| Compound | Space group | System | Method | Remark | Result |
|---|---|---|---|---|---|
| Sn2CGe | P3m1 | at 8 GPa | PET-OMAD-S (machine-learned potential) | - | volume 19.1 Å³/atom |
| aluminum nitride | - | +1.2% shear strain between [0001] and [11-20] | PW91 | - | hole mass (harmonic mean over directions) 0.690 m_e; energy relative to the unstrained cell 0.550 meV/atom; shear stress 1.339 GPa |
| GaNi3 | Pm-3m | - | SevenNet-l3i5 (machine-learned potential) | - | volume 11.4 Å³/atom |
| MnFePtCo | P4mm | - | GGA-PBEsol | doubtful | lattice constant a 2.750 Å; lattice constant c 6.569 Å; density 12.19 g/cm³; mean distance to the nearest neighbour 2.481 Å; shortest distance from Co to its first shell of neighbours 2.399 Å; longest distance from Co to its first shell of neighbours 2.750 Å |
| spinel MgNi2O4 | - | - | GGA-PBE | - | calculated band gap 0.00 eV |
| InCuO | C2/c | at 5 GPa | SCAN | - | calculated band gap 0.00 eV |
| Ba2HfTiO6 | Fm-3m | - | HSE | doubtful: it includes the strain energy of another functional's geometry | energy relative to the Pmm2 order -1.526 meV/atom |
| B3 titanium carbide | - | - | r2SCANh | - | calculated band gap 1.14 eV |